Calculated properties

## orthorhombic perovskite LaInO3
DFT-r2SCAN results
ΔH_f: -2.85 eV per atom

## InGa5S8 in P2/m
BEEF-vdW results
ΔH_f: -0.55 eV per atom

## monoclinic InAl5As6 in Pm, no. 6
TPSS results
remark: doubtful: it includes the strain energy of another functional's geometry
ΔH_f: -0.43 eV per atom

## tetragonal Sr4Ru2CoNiSi4 in I-42m, no. 121
WC results
remark: doubtful: it includes the strain energy of another functional's geometry
ΔH_f: -0.54 eV per atom

## rhombohedral Pt3PdS8 in R-3m, no. 166
rev-vdW-DF2 results
ΔH_f: -0.42 eV per atom

## trigonal Ba2SrSb2 in P-3m1, no. 164
DFT-r2SCAN results
ΔH_f: -1.23 eV per atom

## tetragonal Ti2VCN2 in I4/mmm, no. 139
DFT-HSE06 results
remark: doubtful: it includes the strain energy of another functional's geometry
ΔH_f: -1.41 eV per atom

## tetragonal Sc5CoNi4 in P4/mmm, no. 123
MACE-MPA-0 (machine-learned potential) results
ΔH_f: -0.47 eV per atom

## BaNi2Si in Pmmn
DFT-PBEsol results
ΔH_f: -0.49 eV per atom

## rhombohedral Ca2PtAl3 in R-3m, no. 166
DFT-r2SCAN results
ΔH_f: -0.68 eV per atom

## tetragonal VMoNi8 in P4/m, no. 83
MACE-MPA-0 (machine-learned potential) results
ΔH_f: -0.12 eV per atom

## orthorhombic TiV2WN2 in Imm2, no. 44
r²SCAN+SOC results
remark: doubtful: it includes the strain energy of another functional's geometry
ΔH_f: -0.88 eV per atom

## orthorhombic LiMgInO3 in Imm2, no. 44
SCAN results
remark: doubtful: it includes the strain energy of another functional's geometry
ΔH_f: -2.34 eV per atom

## TiTaW2 in F-43m
AM05 results
remark: doubtful: it includes the strain energy of another functional's geometry
ΔH_f: -0.03 eV per atom

## ZrTiCu in P4/nmm
MACE-MPA-0 (machine-learned potential) results
ΔH_f: -0.11 eV per atom

## monoclinic Al3GaS4I4 in Cm, no. 8
r²SCAN+D3(BJ) results
ΔH_f: -1.10 eV per atom

## Zr2AuAl2 in P4/mbm
rVV10 results
remark: doubtful: it includes the strain energy of another functional's geometry
ΔH_f: -0.56 eV per atom

## tetragonal AgCuAl2Te4 in I-42m, no. 121
DFT (LDA) results
ΔH_f: -0.29 eV per atom

## orthorhombic Au2Cu in Pnma, no. 62
SevenNet-l3i5 (machine-learned potential) results
ΔH_f: -0.03 eV per atom

## alpha-Zn3V2O8
TM results
remark: doubtful: it includes the strain energy of another functional's geometry
ΔH_f: -1.96 eV per atom

## MnNi2Al3 in P4/mmm
DFT-r2SCAN results
remark: doubtful: it includes the strain energy of another functional's geometry
ΔH_f: -0.56 eV per atom

## monoclinic YNb2O6 in C2/m, no. 12
SevenNet-0 (machine-learned potential) results
ΔH_f: -2.84 eV per atom

## Ca6Sb5P in P31m
DFT-r2SCAN results
ΔH_f: -1.10 eV per atom

## trigonal ZrTa4Nb3N8 in P3m1, no. 156
DFT (LDA) results
ΔH_f: -1.61 eV per atom

## monoclinic YLu7C3N in Cm, no. 8
r²SCAN+SOC results
remark: doubtful: it includes the strain energy of another functional's geometry
ΔH_f: -0.73 eV per atom

## orthorhombic Ca2Pd2Al4SiGe in Amm2, no. 38
DFT-HSE06 results
ΔH_f: -0.76 eV per atom

## orthorhombic Al2BP3 in Imm2, no. 44
DFT (LDA) results
remark: doubtful: it includes the strain energy of another functional's geometry
ΔH_f: -0.39 eV per atom

## InSn5GaBi in P4/mmm
DFT (LDA) results
remark: doubtful: it includes the strain energy of another functional's geometry
ΔH_f: 0.07 eV per atom

## monoclinic AgCuS6 in C2/m, no. 12
DFT (LDA) results
remark: doubtful: it includes the strain energy of another functional's geometry
ΔH_f: -0.09 eV per atom

## tetragonal Cs2CaCl4 in I4/mmm, no. 139
DFT-PBEsol results
ΔH_f: -2.27 eV per atom

## tetragonal ScHf4N4 in I4/m, no. 87
DFT-HSE06 results
remark: doubtful: it includes the strain energy of another functional's geometry
ΔH_f: -1.65 eV per atom

## monoclinic HfNi2Te3 in C2/m, no. 12
MACE-MPA-0 (machine-learned potential) results
ΔH_f: -0.51 eV per atom